Computed values

- InGaZnO4 (amorphous, quench rate = 270 K/ps), O atom (bonded to 1 In, 1 Ga and 1 Zn; 3.29 Å from the defect) at an O vacancy (charge +2; the missing O was bonded to 2 In and 1 Zn; nearest metals Zn at 2.0 Å, In at 2.0 Å, In at 2.6 Å, Ga at 3.1 Å and Ga at 3.2 Å): r²SCAN (remark: such values missed their lab check; a learned potential made the glass) oxygen-17 quadrupolar coupling C_Q 4.67 MHz, electric-field-gradient (EFG) asymmetry η 0.19